First-principles data

At the rev-vdW-DF2 level, CH2N adsorbed on Al/Co-terminated CoAl(110) shows a shortest bond from adsorbate C to surface Co of 2.09 Å, a shortest bond from adsorbate N to surface Al of 1.87 Å, a shortest bond from adsorbate N to surface Co of 1.90 Å, a C-H bond length within the adsorbate of 1.10 Å and a C-N bond length within the adsorbate of 1.36 Å.
At the r2SCAN with semicore states level, an O atom (bonded to 2 In and 2 Zn at 1.92 to 2.30 Å) in amorphous InGaZnO4 of low density (5.53 g/cm³) (defect-free, quenched sample 8) (remark: such values missed their lab check; a learned potential made the glass) shows a quadrupole coupling C_Q of ¹⁷O of 2.40 MHz.
At the HSE06 ΔSCF level, an O atom (bonded to 3 Al at 1.78 to 1.92 Å; 2.0 Å into the amorphous Al2O3 from the interface) in a stack of amorphous Al2O3 on bixbyite In2O3(001) (remark: atoms' shifts narrowly missed their lab check; one small model of the interface; includes this model's interface dipole) shows a core-level O 1s binding-energy shift (relative to the mean line inside the bixbyite In2O3) of 0.86 eV.
At the B2GP-PLYP-D3(BJ)//ωB97X-D3(BJ) level, the formation of the CCl2I⁺/I⁻ ion pair in electron collisions with free CCl2I2 molecules (remark: not checked against measurements) shows a thermochemical threshold energy at 0 K of 6.46 eV.
At the CCSD(T)//PBE0-D3(BJ) level, the gas-phase reaction SbCl2Br → SbCl2 + Br shows a bond dissociation enthalpy at 298 K of 268.5 kJ/mol.
At the LAK on r2SCAN geometries level, an O atom (bonded to 4 Ga; to 3 Ga without the defect; 3.11 Å from the defect) at an O vacancy holding one H (charge -1; as H on metal; the missing O was bonded to 3 Ga; nearest metals Ga at 2.1 Å, Ga at 2.2 Å, Ga at 2.3 Å, Ga at 3.1 Å and Ga at 3.7 Å) in amorphous In-Ga oxide (In:Ga = 1:5) (remark: such values missed their lab check; a learned potential made the glass; metals trap two of the electrons, and in HSE06 such forms are almost never as stable as charge +1; includes a lasting rearrangement of the glass) shows a quadrupole coupling C_Q of ¹⁷O of 2.69 MHz.
According to PBEsol (partly with r2SCAN force constants) + T-matrix, a Zr substitutional on Al (ZrAl) in zinc-blende aluminum monophosphide (space group F-43m, no. 216) (net charge +1 e) (remark: not checked against measurements; the defect's scattering is probably a little low; a weak resonance can come from the cell's size; from a small supercell, whose images affect the defect strongly) has a resonant phonon-scattering frequency of 2.2 THz.
According to r2SCAN+rVV10, an inhibitor layer of N,N-dimethylaniline (bound by PhNMe2 → C8H10N* + ½ H2) on bare (0001) face of ruthenium (surface cell area 1.57 nm², 0.6 molecules nm⁻²) has a fraction of the surface covered by the molecules' van der Waals spheres of 0.32, a diameter of the widest opening of 7.3 Å and a mean height of the molecules' top atoms above the surface of 4.1 Å.
According to PBE0-D3(BJ)//ωB97X-D3(BJ), gaseous Hf(NEt2)4 (name: tetrakis(diethylamido)hafnium) (remark: not checked against measurements) has a vertical ionization energy of 6.73 eV and an adiabatic ionization energy of 6.56 eV.
At the LAK on r2SCAN geometries level, an In atom (bonded to 5 O and 1 H; to 6 O without the defect; 2.10 Å from the defect) at an O vacancy holding one H (charge +1; as H on metal; the missing O was bonded to 3 In and 1 Zn; nearest metals Zn at 1.9 Å, In at 2.1 Å, In at 2.2 Å, In at 2.4 Å and In at 3.6 Å) in a-InGaZnO (In:Ga:Zn = 4:1:1) (remark: such values missed their lab check, which had only other elements; a learned potential made the glass; the sign means little, as η is near 1) shows a quadrupole coupling C_Q of ¹¹⁵In of 139 MHz.
At the r2SCAN level, an O atom (bonded to 3 In and 1 Ga; 3.27 Å from the defect) at an O vacancy (charge 0; the missing O was bonded to 1 In and 2 Ga; nearest metals In at 1.7 Å, Ga at 1.8 Å, Ga at 2.5 Å, Ga at 3.3 Å and In at 3.4 Å) in amorphous InGaO_x (In/Ga = 2/1) (remark: such values missed their lab check; a learned potential made the glass; includes a lasting rearrangement of the glass) shows a quadrupole coupling C_Q of ¹⁷O of -2.51 MHz and a field-gradient asymmetry η of 0.83.
According to HSE06 on r2SCAN geometries, a Zn atom (bonded to 4 O; 3.61 Å from the defect) at an O vacancy (charge +2; the missing O was bonded to 4 Zn; nearest metals Zn at 1.9 Å, Zn at 2.4 Å, Zn at 2.7 Å, Zn at 2.8 Å and Ga at 3.1 Å) in amorphous Ga-Zn oxide (Ga:Zn = 1:5) (remark: such values missed their lab check; a learned potential made the glass; includes a lasting rearrangement of the glass) has a quadrupole coupling C_Q of ⁶⁷Zn of -20.3 MHz.
According to transition-state theory on r2SCAN-D4//PBE0-D3(BJ), the gas-phase reaction AlH2(nPr) → AlH + C3H8 (remark: not checked against measurements) has a log10 of the high-pressure rate constant in s⁻¹ (200 °C) of -11.8, a log10 of the high-pressure rate constant in s⁻¹ (300 °C) of -7.5 and a log10 of the high-pressure rate constant in s⁻¹ (400 °C) of -4.5.
According to PBEsol, perovskite-type CaHfO3 ((110) epitaxial film at a biaxial misfit strain of 0%, P-1 phase, pseudocubic axes chosen so that a ≤ b) (remark: the same calculation in PBEsol on the r2SCAN+rVV10 structure missed its lab check) has an optical permittivity along a of 4.39, an optical permittivity along b of 4.46 and an optical permittivity along c of 4.46.
According to r2SCAN on HSE06 geometries, Cl on O's site next to a vacancy of Al in α-Al2O3 (space group R-3c) (charge -1, spin 1/2, about C1 symmetry, nucleus: Al with 6 O at 1.85 to 1.97 Å, 3.01 Å from the atom with the most spin) (remark: the isotropic part lacks core polarization) has an isotropic ²⁷Al hyperfine coupling a of -3.25 MHz and an axial ²⁷Al hyperfine coupling b (A∥ = a + 2b) of 0.61 MHz.
According to rev-vdW-DF2, Ir(111) with subsurface interstitial Si (Si in its lowest-energy position at 2.15–4.3 Å depth, 1.7 atoms nm⁻²) (remark: metastable, as a structure with a displaced host atom lies over 1 eV lower) has a largest displacement of a host atom of 0.44 Å and a strain energy of the host lattice of 3.74 eV.
According to transition-state theory on HSE06-D3(BJ)//r2SCAN+rVV10 with a CCSD(T) cluster correction, the etch step (*Si)(*SiH)2SiH + HF(g) + H2O(g) → (*Si)(*SiH)2SiF + H2(g) + H2O(g) (HF replacing H, with H2O as the proton's relay) on hydrogen-terminated silicon (110) with one Si-H bond per top-layer atom (cell area 1.25 nm²) (remark: r2SCAN+rVV10 missed its lab check on barriers) has a log10 of the rate constant of crossing the barrier in s⁻¹ (from the adsorbed state, 25 °C) of -15.6, a log10 of the rate constant of crossing the barrier in s⁻¹ (from the adsorbed state, 250 °C) of -4.7 and a log10 of the rate constant of crossing the barrier in s⁻¹ (from the adsorbed state, 600 °C) of 1.0.
At the r2SCAN level, an In atom (neighbours O at 2.07, 2.09, 2.13, 2.13, 2.21 and 2.53 Å; nearest metal Ga at 3.01 Å; 3.4 Å from the defect) at an O vacancy (charge +1; the missing O was bonded to 3 Ga; nearest metals Ga at 1.9 Å, Ga at 2.0 Å, Ga at 2.5 Å, In at 3.2 Å and Ga at 3.3 Å) in amorphous In-Ga oxide (In:Ga = 1:2) (remark: not checked against measurements; a learned potential made the glass; it may ionize in a larger cell; this method's Ga and In couplings were 30 to 70% too small in two measured radicals; the isotropic part lacks core polarization; this form is never the stable one in HSE06) shows an isotropic ¹¹⁵In hyperfine coupling of 102 MHz, a principal ¹¹⁵In hyperfine value (smallest in size) of 100 MHz, a principal ¹¹⁵In hyperfine value (middle in size) of 101 MHz and a principal ¹¹⁵In hyperfine value (largest in size) of 105 MHz.
At the r2SCAN level, a pair of substitutional Al and P atoms on the Cu sublattice of cubic Cu (copper) (space group Fm-3m, no. 225) (108-site supercell, pair separation 4.40 Å, lattice-site separation 4.37 Å, 2 common host neighbors) shows a change in the relaxation volume on pairing of 0.1 Å³, a largest displacement of a host atom of 0.04 Å, a Bader charge of Al of 1.76 e, a shortest Al-Cu distance of 2.53 Å, a displacement of Al off the lattice site of 0.02 Å and a Bader charge of P of -0.57 e.
According to rev-vdW-DF2, the elementary step CH3CH* → CH2CH* + H* at the Co/Si-terminated (110) surface of CoSi2 (remark: this method missed its lab check) has an activation barrier from the adsorbed reactant of 0.51 eV.
According to r2SCAN, wurtzite AlN with compensating vacancies on 2.08% of the cation sites and compensating vacancies on 2.08% of the N sites (stress-free, Al47N47 cell, single domain) has a piezoelectric constant d33 of 5.8 pm/V, a piezoelectric constant d31 of -2.4 pm/V, a piezoelectric constant d15 of -2.5 pm/V and a piezoelectric constant d33,f of a clamped film (along c) of 4.43 pm/V.
According to r2SCAN+rVV10, one CH4 molecule in densified form of amorphous SiO2 (guest at the saddle point in one glass model's migration bottleneck, inside a ring with 7 Si and 7 O members, centred 1.84 Å from the nearest atom before gas insertion, tightest contact H to O 1.99 Å) (remark: the glass is a bond-switching model) has a harmonic wavenumber of the guest with the glass held still (highest mode) of 3310 cm-1, a harmonic wavenumber of the guest with the glass held still (2nd highest mode) of 3250 cm-1, a harmonic wavenumber of the guest with the glass held still (3rd highest mode) of 3220 cm-1, a harmonic wavenumber of the guest with the glass held still (4th highest mode) of 3110 cm-1, a harmonic wavenumber of the guest with the glass held still (5th highest mode) of 1620 cm-1 and a harmonic wavenumber of the guest with the glass held still (6th highest mode) of 1610 cm-1.
According to r2SCAN + Kubo-Greenwood on PBEsol geometries, randomly located oxygen interstitial defects (O_i) in cubic W (wolfram) (space group Im-3m, no. 229) (defect-to-lattice-site ratio 12.0:100, frozen ions, orientationally averaged) (remark: not checked against measurements; spin-orbit coupling, which is left out, would probably raise it; not fully relaxed) has a residual resistivity of 96.5 μΩ cm and a residual resistivity per defect concentration of 8.0 μΩ cm per % of sites.
At the HSE06 ΔSCF on r2SCAN+rVV10 geometries level, a surface Hf atom (bonded to 3 O and 4 F, and to O of the adsorbate; 2.1 Å below the adsorbate-free surface's top heavy atom) beside intact adsorbed hexafluoroacetylacetone (enol) on fluorinated monoclinic HfO2(-111) surface (18.3 F/nm²) (0.76 nm⁻² coverage) (remark: its lab check passed, but had no case like this; the surface is metastable, as it has a lower form; its calibration, in a metal, may not carry over; a bond of the surface opens; less sure for a transition metal in a compound) shows a core-level Hf 4f7/2 binding energy (from the vacuum level of the adsorbate-free surface, calibrated to one measured line) of 25.06 eV.
At the r2SCAN + spin-orbit coupling level, tetragonal TaPd (space group P4/nmm, no. 129) (at the r2SCAN equilibrium geometry) shows a mean Fermi velocity of 5.78 ×10⁵ m/s.
According to r2SCAN+rVV10, the reaction MoCl4* → MoCl3* + Cl* (further dissociation; following MoCl5 → MoCl4* + Cl*; the grafted Mo is bonded to four Mo of the surface) on bare Mo(110) (1.12 nm² cell) has a Bader charge of the reacting Mo atom at the transition state of 0.78 e and a Bader charge of the reacting Cl atom at the transition state of -0.64 e.
According to r2SCAN, Ti2AlN MAX phase (remark: not checked against measurements) has a Fermi surface area summed over both spins of 22.2 Å⁻², a mean Fermi velocity of 4.34 ×10⁵ m/s and a density of states at the Fermi level of 0.458 states/(eV atom).
According to HISS, a Nb substitutional on Si (NbSi) in 4H-carborundum (Si(k) site, total magnetization 1 μ_B (q = 0) and 2 μ_B (q = -1)) (remark: such values missed their lab check) has an emission width at 0 K (hole capture at charge -1) of 0.36 eV.
According to r2SCAN+rVV10 + spin-orbit coupling, Sb on Sn's site beside a vacancy of S in free-standing monolayer 1T-SnS2 (remark: such values missed their lab check) has a transition level above valence band (0/-1) of 1.83 eV, a transition level below conduction band (0/-1) of 0.13 eV and a transition level relative to the vacuum level (0/-1) of -5.28 eV.
According to PBEsol (partly with r2SCAN force constants) + T-matrix and Boltzmann transport, Rh on Ge's site in diamond-cubic Ge (space group Fd-3m) (charge -1, no free-carrier scattering) (remark: the same calculation in r2SCAN missed its lab check on dopants that give free carriers; rough, as its electronic state depends on the k-points; the host's gap nearly or wholly closes in this functional; the force constants are rough; sensitive to a small gap between the defect's levels) has a threshold defect concentration (lowering the lattice thermal conductivity at 300 K by 10%) of 1.2e+18 cm⁻³ and a threshold defect concentration (lowering the lattice thermal conductivity at 300 K by 50%) of 3.8e+19 cm⁻³.
At the rev-vdW-DF2//r2SCAN+rVV10 level, bis(ethylcyclopentadienyl)ruthenium adsorbed on a full inhibitor layer of butylamine (bound by BuNH2 → C4H10N* + ½ H2; 5.6 per nm²), less one molecule per cell, on bare (100) face of TiN (surface cell area 1.78 nm²) (remark: not checked against measurements) shows a molecular adsorption energy (negative if bound) of -0.78 eV.
According to PBEsol, a single adsorbed molybdenum atom on (111)-oriented rhodium strained 1.5% in biaxial tension has a distance to the nearest Rh atom (at the easiest hop's saddle) of 2.22 Å, a height above the clean surface's outermost atom (at the easiest hop's saddle) of 1.58 Å, a Bader charge (at the easiest hop's saddle) of 0.69 e and a magnitude of its Hirshfeld spin moment (at the easiest hop's saddle) of 0.00 μB.